[DFT-LDA] Pca2_1 HfO₂:Sc with 6.25% Sc on the cation sublattice and 1.56% compensating plus 1.56% uncompensated V_O on the O sublattice, cell relaxed to zero stress, single Hf₃₀Sc₂O₆₂ SQS, all units switched together through Pbcm, oxygen penetrating the cation planes (remark: not checked against measurements): energy barrier for polarization reversal = 160.3 meV per formula unit, energy of the polarization-reversed state with respect to the starting state, for a fixed dopant arrangement = 11.7 meV per formula unit, ½ΔP on switching, c-axis component = 66.9 μC/cm2
[CCSD(T)//ωB97X-D3(BJ)] gas-phase dissociative attachment (e + B(SiH₃)₂ → SiH₃⁻ + B(SiH₃)) (remark: not checked against measurements; a structure keeps a stray imaginary mode): thermochemical onset at 0 K = 1.78 eV
[rev-vdW-DF2//r²SCAN+rVV10] bare TiC(100), etch step NF3(g) → F (on 1 Ti) + NF2 (on 1 Ti) (NF3 breaking its N-F bond), 1.21 nm² cell (remark: not checked against measurements): binding energy of the reactant on the surface before reaction (negative if bound) = -0.32 eV
[scalar-relativistic MP2] isolated neutral Mg–Cr diatomic system, lowest-lying state found, central collision (b = 0), energy in the centre-of-mass frame (remark: not checked against measurements): distance of closest approach r0 at E = 1 eV = 2.120 angstrom, distance of closest approach r0 at E = 3 eV = 1.849 angstrom, distance of closest approach r0 at E = 10 eV = 1.487 angstrom, distance of closest approach r0 at E = 30 eV = 1.179 angstrom, distance of closest approach r0 at E = 100 eV = 0.896 angstrom, distance of closest approach r0 at E = 300 eV = 0.634 angstrom
[rev-vdW-DF2] SiI₃OH adsorbed on Si-terminated t-WSi₂(112) (remark: this method missed its lab check): adsorption energy (negative values indicate binding) = -0.82 eV, formation energy ΔEf with respect to gaseous H₂O, SiH₄, HI and H₂ = -3.63 eV
[ωB97M-V//ωB97X-D3(BJ)] gas-phase dissociation Mo(NtBu)2(NH2) → Mo(NtBu)2 + NH2 (remark: not checked against measurements; a ground state's spin is unsure): D_0 = 4.08 eV
[HSE06 on r²SCAN+rVV10 geometries] polar orthorhombic Hf₀.₅Zr₀.₅O₂ (space group Pca2_1) with 6.25% of the cations replaced by La and 3.12% of the anions replaced by F, zero external stress, one special quasi-random Hf₁₅Zr₁₅La₂O₆₂F₂ cell, domain-wall-free switching with interchange of the spacer and polar layers (remark: the band's highest image may be no saddle; another path to the same state is lower): calculated band gap Eg (at the transition state) = 6.09 eV
[r²SCAN+rVV10] GeH₄/β-Si₃N₄(0001) adsorption system with site densities of 6.0 per nm² for NH₂ and 6.0 per nm² for NH, molecularly adsorbed at 0.67 per nm² (remark: not checked against measurements): E_ads (negative for stable adsorption) = -0.23 eV
[ωB97M-V/SMD//B3LYP-D4] the aqueous cleavage of the Ge-Si bond of GeH(SiH3)(OH)-SiH3 (a cluster model of SiGe) by F⁻, 3 further explicit waters, etchant at 1 mol/L, direct path with no adduct (remark: this method missed its lab check): G(reactant complex) − G(separated reactants) at 25 °C = 25.4 kJ mol⁻¹, relative free energy of the post-cleavage intermediate carrying a new group on its center (25 °C, sum of isolated reactants set to zero) = 130.2 kJ mol⁻¹, TS2 free energy referenced to the free reactants (H-transfer step, T = 25 °C) = 136.8 kJ mol⁻¹, G_rel of the product complex (25 °C, reference: infinitely separated reactants) = 24.5 kJ mol⁻¹
[r²SCAN+rVV10//rev-vdW-DF2] reaction Co(iPr-amd)2* + H* → Co(iPr-amd)* + HiPr-amd* on Al/Co-terminated CoAl(110), HiPr-amd: N,N'-diisopropylacetamidine, iPr-amd: N,N'-diisopropylacetamidinate (remark: the same calculation in rev-vdW-DF2 missed its lab check; the energy of spin polarization is rev-vdW-DF2's; the program warned about an electronic state; may be too high, as its change with spin is borrowed; the slab's lower magnetic state isn't used): ΔE‡ from the separately adsorbed reactants = 2.11 eV
[r2SCAN meta-GGA] Cu_i in amorphous ZrSiO₄, net charge +1, mean of per-cell minimum-energy sites (remark: this method missed its lab check; a learned potential made the glass): nearest-neighbor distance of Cu = 1.85 angstrom
[CCSD(T)//ωB97X-D3(BJ)] gas-phase dissociation MoO(OMe)2 → Mo(OMe)2 + O (remark: not checked against measurements; some of this molecule's thresholds have a large triples correction; a ground state's spin is unsure): D_0 = 6.94 eV